Calculated properties

formula & symmetry & case & method & remark & energy of substitution [eV] \\
\hline
ordered Ge1.5Si1.5N4 & P-6, hexagonal & antimony substituting for germanium, 1 in 6 & DFT (PBEsol) & doubtful: it includes the strain energy of another functional's geometry & 4.10 \\
InGa4AlP6 & P3m1, trigonal & titanium substituting for gallium (site 1 of 4), 1 in 12 & DFT-LDA & doubtful: it includes the strain energy of another functional's geometry & 0.50 \\
Mg6As2BiSb & Fmm2, orthorhombic & selenium substituting for arsenic, 1 in 10 & DFT (PBE) & doubtful & -0.47 \\
WTi5C6 & P-1, triclinic & chlorine substituting for carbon (next to 4 Ti and 2 W), 1 in 18 & DFT-LDA & - & 1.00 \\
Li2AgP & P63/mmc & Zn substituting for Ag, 1 in 6 & DFT (PBE) & doubtful: it includes the strain energy of another functional's geometry & 0.24 \\
cinnabar HgTe & P3121 & V substituting for Hg, 1 in 12 & MACE-MPA-0 (machine-learned potential) & - & 0.42 \\
NbVO5 & Pnma, orthorhombic & tin substituting for vanadium, 1 in 4 & DFT (PBEsol) & doubtful & 6.02 \\
GeSi2N4 & Cc, monoclinic & vanadium substituting for silicon (site 1 of 2), 1 in 8 & PET-OMat-S (machine-learned potential) & - & 1.50 \\